{"compound": "W (bcc) sigma-5 (310)[001] symmetric tilt boundary containing Ag", "system": "1 solute atom per 0.79 nm²", "method": "PBEsol", "remark": "the same calculation in r2SCAN missed its lab check", "impurity segregation energy from substitutional solution in bulk tungsten, energetically most favourable site (negative if bound) [eV]": -0.84}